First-principles data

When the initially clean α-MoO₃(010) surface after adsorption of 5.4 HF molecules per nm² (1.29 nm^2 surface supercell) is calculated with r2SCAN+rVV10 (remark: a rebuilt layer, which a real surface needn't reach; the slab may be too thin), the mean Bader charge (added F bonded to 1 Mo) is -0.63 e and the mean F-Mo bond length (added F bonded to 1 Mo) is 1.880 Å.
When an H atom (neighbours Ga at 1.62 Å (which has 3 O), Ga at 1.75 Å (4 O); nearest O at 2.46 and 2.52 Å; H at 2.13 Å) at an O vacancy holding two H (charge 0; as two H on metals; the missing O was bonded to 3 Ga; nearest metals Ga at 1.7 Å, Ga at 1.9 Å, Ga at 2.3 Å, Ga at 3.3 Å and Ga at 3.4 Å) in a-Ga-Zn-O (cation ratio Ga:Zn = 5:1) is calculated with LAK on r2SCAN geometries (remark: such values missed their lab check, which had only other elements; a learned potential made the glass), the quadrupole coupling C_Q of ²H is 0.089 MHz and the field-gradient asymmetry η is 0.35.